Computed values

With r2SCAN meta-GGA, we obtain for CuTaF6 (I4/m) an electron mass (in the ab plane) of 17 m_e and an electron mass (along c) of 34 m_e.
Calculations on NpCoCsS$_{3}$ (Cmcm, No. 63) with r2SCAN+rVV10 yield an energy of formation of -1.50 eV per atom.
Calculations on Ir$_{2}$NiCo (C2/m, No. 12) with r2SCAN meta-GGA yield a mean interband ε2 from 800 to 2500 nm of 66.
Calculations on Na3Tl2I5 (R-3m) with r2SCAN+rVV10 shifted to the HSE06 gap yield an onset of direct absorption at 1 per μm of 3.82 eV, a calculated onset above band gap of 0.36 eV, an onset of direct absorption at 10 per μm of 4.32 eV, a direct absorption at 589 nm of 0.00 per μm and an efficiency of an ideal solar cell 0.5 μm thick by direct absorption of 0.4 %.
Calculations on IrCo$_{2}$MgC (P4/mmm, No. 123) with r2SCAN meta-GGA yield a quadrupole coupling size (Co) of 30.2 MHz, a highest NQR line (Co) of 6.08 MHz, a field gradient Vzz (C) of -0.85 ×10²¹ V/m² and a field gradient's asymmetry (C) of 0.00.
With r2SCAN meta-GGA, we obtain for OsPbBa$_{2}$O$_{6}$ (P$\bar{1}$, No. 2) a states at the Fermi level of 0.37 per eV per atom.
Calculations on Ir$_{3}$NiSi$_{2}$ (P$\bar{4}$m2, No. 115) with r2SCAN meta-GGA yield an elastic constant (C11) of 343 GPa, an elastic constant (C12) of 240 GPa, an elastic constant (C13) of 159 GPa, an elastic constant (C33) of 436 GPa, an elastic constant (C44) of 54.3 GPa and an elastic constant (C66) of 148 GPa.
Calculations on Ni$_{9}$V$_{2}$As (P4/mmm, No. 123) with r2SCAN meta-GGA yield a resistivity times mean free path along worst axis of 35.9 ×10⁻¹⁶ Ω m² and a spin polarisation of current of 34 %.
With r2SCAN+rVV10, we obtain for Pb$_{2}$BaCs$_{2}$S$_{4}$ (C2/m, No. 12) a hole mass (along b) of 0.71 m_e, a hole mass (at 12° from a) of 1.3 m_e and a hole mass (at 12° from the normal to the ab plane) of 7.2 m_e.
With r2SCAN+U shifted to the HSE06 gap, we obtain for VPO4 (P63mc) an onset of direct absorption at 1 per μm of 3.70 eV, a calculated onset above band gap of 0.04 eV, an onset of direct absorption at 10 per μm of 3.98 eV, a direct absorption at 589 nm of 0.00 per μm and an efficiency of an ideal solar cell 0.5 μm thick by direct absorption of 0.5 %.
Calculations on Hg$_{2}$RbFr$_{2}$F$_{7}$ (I4/mmm, No. 139) with r2SCAN meta-GGA yield an electron mass (in the ab plane) of 0.45 m_e and an electron mass (along c) of 0.55 m_e.
With r2SCAN meta-GGA, we obtain for Y$_{8}$Ge$_{5}$Se (I$\bar{4}$, No. 82) a net moment of 0.14 μB per atom.